Calculated properties

La10Ru7Rh3Si10 (space group P-4m2) was studied in a learned potential, on slabs that it relaxed and DFT didn't, where its weighted surface energy ⟨γ⟩ from the Wulff construction (slabs optimised with an ML potential, not with DFT) equals 1.16 J/m^2, its area fraction of the dominant facet family in the Wulff shape (MLIP-relaxed slabs, no DFT relaxation) equals 50 %, its flatness of the equilibrium crystal shape from slabs relaxed with a machine-learning potential rather than DFT equals 2.33, its elongation of the Wulff construction from slabs optimized with a machine learning interatomic potential but not with DFT equals 1 and its Wulff particle sphericity Ψ (surface slabs relaxed by a machine-learning force field, not DFT) equals 0.82.
MgNb2O4 (space group #58) was studied in TASK, where its calculated band gap equals 1.8 eV.